DFT-HSE06 predicts that a (100)-oriented surface of Ag<sub>2</sub>Ga<sub>2</sub>SSe<sub>3</sub> in C2 (d<sub>slab</sub> = 10.9 Å) has a γ<sub>surf</sub> of 0.6 J/m^2.
HISS gives the neutral Ti vacancy in Ti-Al compound TiAl<sub>5</sub> in Cmmm (calculated in a cell of 36 atoms) an electronic density of states near the Fermi level (within about 0.4 eV) of 0.395 states/eV per atom.
DFT-r2SCAN predicts that Cs<sub>2</sub>Cd<sub>2</sub>SPo<sub>2</sub> in C2/m has a lattice constant a of 15.00 Å, a cell length b of 4.781 Å and a c lattice constant of 9.175 Å.
r²SCAN+SOC gives a (110)-oriented surface of Ta-W-Mo compound Ta<sub>3</sub>W<sub>4</sub>Mo in P4/mmm (d<sub>slab</sub> = 11.3 Å) an electronic density of states near the Fermi level (within about 0.2 eV) of 0.649 states/eV per atom.
DFT-PBEsol gives a thin film exposing the (010) face of Mg-Ga-Al compound Mg<sub>3</sub>Ga<sub>2</sub>Al (~7 Å thick ({001} of the parent tetragonal lattice), outermost Mg replaced by In) a mean nearest-neighbor separation of 2.820 Å, a thickness excluding van der Waals radii of 4.987 Å and a nearest-neighbor distance between a substituted site and the rest of the film of 2.823 Å.
DFT-PBEsol gives the Ca-Rh compound Ca<sub>8</sub>Rh in Fm-3m a softest optical mode frequency at q = 0 (negative if unstable) of 63.02 cm-1.
HSE12s predicts that the (100) surface of TaMo in P4/nmm (8.0 Å film) (remark: doubtful: it includes the strain energy of another functional's geometry) has a γ<sub>surf</sub> of 3.6 J/m^2.
DFT-PBEsol gives scandium zirconium germanide (ScZrGe) in P4/nmm a volume per atom of 20 Å^3/atom.
DFT-PBEsol gives a (100)-oriented surface of Pd-Ag compound PdAg<sub>5</sub> in Cmmm (d<sub>slab</sub> = 8.1 Å) a γ<sub>surf</sub> of 1.2 J/m^2.
DFT-r2SCAN predicts that a thin film exposing the (110) face of cesium rhodium nickel sulfide (Cs<sub>2</sub>Rh<sub>2</sub>NiS<sub>4</sub>) (roughly 8 angstroms thick, using the ordered phase's crystallographic axes, outermost sulfur atoms replaced by tellurium) has an electronic density of states near the Fermi level (within about 0.2 eV) of 0.408 states/eV per atom, a spin polarization ratio near the Fermi energy of 30.12 % and a max. atomic spin moment m<sub>s</sub> of 0.599 μ_B.
r²SCAN+rVV10 predicts that Ga<sub>5</sub>AlP<sub>4</sub>As<sub>2</sub> in Pm has a formation energy of -0.5 eV per atom.
PET-OMat-S (machine-learned potential) predicts that I substituting for Se in NaYSSe in R3m (1 in 7) has a substitution energy of 1.1 eV.